formula; symmetry; functional; remark; result
Ti3W2B4; Immm, #71; DFT-r2SCAN; -; "calculated density 9.30 g/cm³; formation energy ΔE_cp relative to the most competing phases -2 meV atom⁻¹; cohesive energy 6.87 eV/atom; density of states at the Fermi energy 0.30 per eV per atom"
TiTaVCr3; R3m, #160; DFT-r2SCAN; -; bulk modulus 224 GPa
film of GaAs (100) [F-43m] on K2MgH4 (001) [I4/mmm]; -; r²SCAN+rVV10 with HSE06 band edges; -; "VBO (GaAs − K2MgH4) 2.52 eV; CBO (GaAs − K2MgH4) -0.779 eV"
Cu (100) [Fm-3m]/PaN (100) [Fm-3m]; -; r²SCAN+rVV10; -; "work of separation per unit area 2.48 J m⁻²; minimum distance across the interface d_min 3.08 Å; junction contact potential 1.91 eV"
film of KMgF3 (100) [Pm-3m] on HfPdSn (100) [F-43m]; -; r²SCAN+rVV10 with HSE06 band edges; -; "VBO (KMgF3 − HfPdSn) -6.33 eV; CBO (KMgF3 − HfPdSn) 2.88 eV"
film of AgCl (100) [Fm-3m] on BaTiO3 (100) [Amm2]; -; r²SCAN+rVV10 with HSE06 band edges; -; "VBO (AgCl − BaTiO3) 1.46 eV; CBO (AgCl − BaTiO3) 0.301 eV"
ML MoS2 contacted by Al (100); -; r²SCAN+rVV10 with HSE06 band edges; this method failed a lab check: a barrier's change between two contacts, against spectra; "E_c − E_F at the interface 0.479 eV; E_F − E_v at the interface 1.60 eV"
film of In (110) [I4/mmm] on CaMnO3 (010) [Pnma]; -; r²SCAN+rVV10 with HSE06 band edges; this method failed a lab check: a barrier's change between two metals on one substrate; "E_c − E_F at the interface -0.275 eV; E_F − E_v at the interface 2.19 eV"
interface of In0.4375Ga0.5625As0.9375Sb0.0625 with Al0.6875Ga0.3125As0.3125Sb0.6875, (001) orientation, at the in-plane lattice constant of InP; -; HSE06 + spin-orbit coupling; -; "CBO (Al0.6875Ga0.3125As0.3125Sb0.6875 − In0.4375Ga0.5625As0.9375Sb0.0625) 0.968 eV; VBO (In0.4375Ga0.5625As0.9375Sb0.0625 − Al0.6875Ga0.3125As0.3125Sb0.6875) -0.212 eV; calculated bandgap of In0.4375Ga0.5625As0.9375Sb0.0625 0.539 eV; calculated bandgap of Al0.6875Ga0.3125As0.3125Sb0.6875 1.29 eV"
Ca (111) [Fm-3m]/CaO (100) [Fm-3m]; -; r²SCAN+rVV10; this method failed a lab check: work of separation; work of separation per unit area 0.549 J m⁻²
film of SrTiO3 (100) [Pm-3m] on CuInSe2 (110) [I-42d]; -; r²SCAN+rVV10 with HSE06 band edges; -; "VBO (SrTiO3 − CuInSe2) -1.90 eV; CBO (SrTiO3 − CuInSe2) 0.699 eV"
interface of In0.75Ga0.25As with In0.1875Al0.8125As0.8125Sb0.1875, (001) orientation, at the in-plane lattice constant of In0.1875Al0.8125As0.8125Sb0.1875; -; HSE06 + spin-orbit coupling; -; "CBO (In0.1875Al0.8125As0.8125Sb0.1875 − In0.75Ga0.25As) 0.979 eV; VBO (In0.75Ga0.25As − In0.1875Al0.8125As0.8125Sb0.1875) 0.315 eV; calculated bandgap of In0.75Ga0.25As 0.457 eV; calculated bandgap of In0.1875Al0.8125As0.8125Sb0.1875 1.75 eV"
Sr2BeSi2O7; P-421m, #113; DFT-r2SCAN; -; "shear modulus G 63 GPa; elastic modulus 160 GPa"
CaTa on amorphous Al2O3; -; r²SCAN with HSE06 band edges; "a learned potential made the glass; doubtful"; E_F − E_v at the interface 5.12 eV
film of Co2FeAl (100) [Fm-3m] on Al2O3 (100) [C2/m]; -; r²SCAN+rVV10 with HSE06 band edges; this method failed a lab check: a barrier's change between two metals on one substrate; "E_c − E_F at the interface 1.84 eV; E_F − E_v at the interface 4.80 eV"
V5Ni4P4; I4/m, #87; DFT-r2SCAN; -; "shear modulus G 116 GPa; elastic modulus 297 GPa"